Calculated properties

O3-NaRhO2, Na on the Rh site | HSE | donor level (+/0) above Ev: 0.64 eV | donor level (+/0) below Ec: 2.58 eV | acceptor level (0/-) above Ev: 0.91 eV | acceptor level (0/-) below Ec: 2.31 eV | double acceptor level (-/2-) above Ev: 1.44 eV | double acceptor level (-/2-) below Ec: 1.78 eV